- BaCo/SiO$_{2}$ interface: DFT (r2SCAN) (remark: a learned potential made the glass) Φ$_{m}$,eff 2.719 eV, separated-electrode WF 2.283 eV, unrelaxed work of adhesion 2.380 J/m2
- CrTi on amorphous HfSiO4: DFT (r2SCAN) (remark: a learned potential made the glass; this method failed a lab check: effective work function on HfO₂) Φ$_{m}$,eff 4.126 eV
- largely disordered AuBa/ZrO$_{2}$ interface, interfacial oxygen 7 nm⁻²: DFT (r2SCAN) (remark: a learned potential made the glass; this method failed its lab check) Φ$_{m}$,eff 4.301 eV
- crystalline Ru/Al$_{2}$O$_{3}$ interface, interfacial oxygen 2 nm⁻²: DFT (r2SCAN) (remark: a learned potential made the glass; this method failed its lab check) Φ$_{m}$,eff 5.049 eV
- crystalline Cu/HfO$_{2}$ interface, interfacial oxygen 4.5 nm⁻²: DFT (r2SCAN) (remark: a learned potential made the glass; this method failed its lab check) Φ$_{m}$,eff 5.719 eV
- Mn$_{3}$Ni/ZrO$_{2}$ interface: DFT (r2SCAN) (remark: a learned potential made the glass; this method failed a lab check: effective work function on HfO₂) Φ$_{m}$,eff 4.281 eV
- largely disordered AlSc/ZrO$_{2}$ interface, interfacial oxygen 7 nm⁻²: DFT (r2SCAN) (remark: a learned potential made the glass; this method failed its lab check) Φ$_{m}$,eff 3.365 eV
- crystalline MoRh/HfO$_{2}$ interface, interfacial oxygen 2 nm⁻²: DFT (r2SCAN) (remark: a learned potential made the glass; this method failed its lab check) Φ$_{m}$,eff 4.516 eV
- crystalline HfMoN$_{2}$/ZrO$_{2}$ interface, interfacial oxygen 4.5 nm⁻²: DFT (r2SCAN) (remark: a learned potential made the glass; this method failed its lab check) Φ$_{m}$,eff 4.627 eV
- Zn$_{3}$V/SiO$_{2}$ interface: DFT (r2SCAN) (remark: a learned potential made the glass) Φ$_{m}$,eff 4.027 eV, separated-electrode WF 4.322 eV, unrelaxed work of adhesion 0.175 J/m2
- crystalline HfNbC$_{2}$/Al$_{2}$O$_{3}$ interface: DFT (r2SCAN) (remark: a learned potential made the glass; this method failed its lab check) Φ$_{m}$,eff 3.788 eV
- crystalline HfWC$_{2}$/HfO$_{2}$ interface, interfacial oxygen 7 nm⁻²: DFT (r2SCAN) (remark: a learned potential made the glass; this method failed its lab check) Φ$_{m}$,eff 3.954 eV